amorphous 2:3:1 indium-gallium-zinc oxide, O atom (bonded to 2 In and 1 Ga; 3.86 Å from the defect) at an O vacancy holding two H (charge 0; as two H on metals; the missing O was bonded to 1 In and 2 Ga; nearest metals Ga at 1.8 Å, In at 2.2 Å, Ga at 2.4 Å, Ga at 3.4 Å and Ga at 3.8 Å) by LAK on r2SCAN geometries (remark: such values missed their lab check; a learned potential made the glass) -> ¹⁷O quadrupolar coupling constant C_Q 4.60 MHz
a-InGaO (In:Ga = 1:1), O atom (bonded to 2 In and 1 Ga; 2.89 Å from the defect) at an O vacancy (charge +2; the missing O was bonded to 1 In and 2 Ga; nearest metals Ga at 1.8 Å, In at 1.9 Å, Ga at 2.9 Å, Ga at 3.2 Å and In at 3.7 Å) by HSE06 on r2SCAN geometries (remark: such values missed their lab check; a learned potential made the glass) -> ¹⁷O quadrupolar coupling constant C_Q 5.68 MHz
amorphous Ga-Zn oxide (Ga:Zn = 1:1), O atom (bonded to 1 Ga and 2 Zn; 3.36 Å from the defect) at an O vacancy holding two H (charge 0; as two H on metals; the missing O was bonded to 2 Ga and 1 Zn; nearest metals Ga at 1.7 Å, Ga at 2.9 Å, Ga at 3.1 Å, Zn at 3.6 Å and Ga at 3.7 Å) by HSE06 on r2SCAN geometries (remark: such values missed their lab check; a learned potential made the glass; includes a lasting rearrangement of the glass) -> ¹⁷O quadrupolar coupling constant C_Q 5.29 MHz
a-InGaO (In:Ga = 2:1), O atom (bonded to 3 In and 1 Ga at 2.01 to 2.26 Å), pristine, quenched model 8 by r2SCAN meta-GGA (remark: such values missed their lab check; a learned potential made the glass) -> ¹⁷O quadrupolar coupling constant C_Q -2.43 MHz, quadrupolar asymmetry parameter ηQ 0.56
a-GaZnO (Ga:Zn = 5:1), O atom (bonded to 3 Ga; 2.36 Å from the defect) at an O vacancy (charge +2; the missing O was bonded to 3 Ga and 1 Zn; nearest metals Zn at 2.3 Å, Ga at 2.4 Å, Ga at 2.5 Å, Ga at 2.6 Å and Ga at 3.2 Å) by LAK on r2SCAN geometries (remark: such values missed their lab check; a learned potential made the glass; includes a lasting rearrangement of the glass) -> ¹⁷O quadrupolar coupling constant C_Q 4.62 MHz
amorphous In-Ga-Zn oxide (In:Ga:Zn = 3:1:2), O atom (bonded to 1 In, 1 Ga and 2 Zn; 2.94 Å from the defect) at interstitial H (charge +1; as a hydroxyl; nearest metals In at 2.5 Å, Ga at 2.5 Å, In at 2.6 Å, In at 2.7 Å and Zn at 2.8 Å) by LAK on r2SCAN geometries (remark: such values missed their lab check; a learned potential made the glass) -> ¹⁷O quadrupolar coupling constant C_Q -2.93 MHz
a-InGaO (In:Ga = 1:2), O atom (bonded to 3 Ga; 3.38 Å from the defect) at interstitial H (charge -1; as H on metal; nearest metals Ga at 1.6 Å, Ga at 1.8 Å, Ga at 2.9 Å, Ga at 3.1 Å and In at 3.2 Å) by HSE06 on r2SCAN geometries (remark: such values missed their lab check; a learned potential made the glass; usually not the lowest form at this charge; includes a lasting rearrangement of the glass) -> ¹⁷O quadrupolar coupling constant C_Q 6.37 MHz
a-InGaO (In:Ga = 1:5), O atom (bonded to 1 In and 2 Ga; 3.00 Å from the defect) at interstitial H (charge +1; as a hydroxyl; nearest metals Ga at 2.5 Å, Ga at 2.6 Å, In at 2.8 Å, Ga at 2.8 Å and Ga at 2.8 Å) by r2SCAN meta-GGA (remark: such values missed their lab check; a learned potential made the glass; includes a lasting rearrangement of the glass) -> ¹⁷O quadrupolar coupling constant C_Q 7.23 MHz, quadrupolar asymmetry parameter ηQ 0.19
low-density non-crystalline InGaZnO4 (mass density 5.53 g/cm³), O atom (bonded to 1 In and 2 Ga; 3.35 Å from the defect) at an O vacancy with one H 2.7 Å away (charge -1; as H on metal; the missing O was bonded to 2 In and 1 Zn; the metals nearest to the vacant site are Zn at 1.7 Å, In at 1.7 Å, In at 2.3 Å, Zn at 3.2 Å and In at 3.3 Å) by HSE06 on r2SCAN geometries (remark: such values missed their lab check; a learned potential made the glass; metals trap two of the electrons, and in HSE06 such forms are almost never as stable as charge +1) -> ¹⁷O quadrupolar coupling constant C_Q 4.07 MHz
amorphous 1:2:1 indium-gallium-zinc oxide, O atom (bonded to 3 Ga at 1.80 to 1.97 Å), pristine, quenched model 8 by HSE06 on r2SCAN geometries (remark: such values missed their lab check; a learned potential made the glass) -> ¹⁷O quadrupolar coupling constant C_Q 5.91 MHz
amorphous In-Zn oxide (In:Zn = 5:1), O atom (bonded to 4 In at 2.08 to 2.39 Å), defect-free, quenched sample 3 by r2SCAN meta-GGA (remark: such values missed their lab check; a learned potential made the glass) -> ¹⁷O quadrupolar coupling constant C_Q -1.59 MHz, quadrupolar asymmetry parameter ηQ 0.36
a-InGaO (In:Ga = 3:1), O atom (bonded to 3 In and 1 Ga at 2.04 to 2.22 Å), pristine, quenched model 5 by r2SCAN meta-GGA (remark: such values missed their lab check; a learned potential made the glass) -> ¹⁷O quadrupolar coupling constant C_Q 2.69 MHz, quadrupolar asymmetry parameter ηQ 0.35